First-principles data

metallic silver (space group Fm-3m), Cd solute atom at an Ag lattice site, coherent TB on (111), / r2SCAN (VASP) / net atomic charge of Cd from Bader analysis, site nearest the fault plane: 0.3 e / d_min(Cd–Ag) at the site closest to the fault plane: 2.919 Å / off-site shift Δr(Cd) at the site closest to the fault: 0.00 Å / Bader charge on Cd in the bulk-like region far from the fault: 0.3 e / shortest nearest-neighbour distance d(Cd–Ag) at a site remote from the fault: 2.918 Å / Cd off-site displacement (far from the fault plane): 0.00 Å
cubic cadmium(II) telluride, Cd-on-Te antisite (Cd_Te), charge 0, atom: Cd with 4 Cd at 2.83 to 2.90 Å, part of the defect / r²SCAN / ground-state q_Bader(Cd): 0.06 e / shift in the QTAIM atomic charge of Cd from its value in the defect-free crystal: -0.54 e